DFT results

Ge3HfTi2O9 in P4mm, tetragonal / DFT-r2SCAN / hole effective mass m_h* harmonically averaged over directions: 0.741 m₀
TaN in I41md, tetragonal, +1% biaxial strain in the (001) plane / GLLB-SC / hole effective mass m_h* harmonically averaged over directions: 0.225 m₀
alpha-B2O3 / PW91 (remark: doubtful) / hole effective mass m_h* harmonically averaged over directions: 3.408 m₀
Hf2ZrTiO8 in P2/m, monoclinic, +1% uniaxial strain along [001] / DFT-PBEsol / hole effective mass m_h* harmonically averaged over directions: 2.035 m₀ / elastic strain energy: 0.464 meV/atom / applied uniaxial stress (σ > 0 for tension): 1.359 GPa
W3MoSe8 in Imm2, orthorhombic, -1.5% biaxial strain in the (010) plane / PBE+D3(BJ) / hole effective mass m_h* harmonically averaged over directions: 0.968 m₀ / elastic strain energy: 6.776 meV/atom / avg. in-plane stress (+ = tension): -3.654 GPa
HfGeO4 in Pmn21, orthorhombic, on the lattice of HfTiO4 / vdW-DF2 / hole effective mass m_h* harmonically averaged over directions: 3.323 m₀
Mg2InGaO5 in P63/mmc, hexagonal / DFT-PBE (remark: doubtful) / hole effective mass m_h* harmonically averaged over directions: 2.371 m₀
Al4TeSe2S in P3m1 / PBEsol+D3(BJ) / hole effective mass m_h* harmonically averaged over directions: 0.305 m₀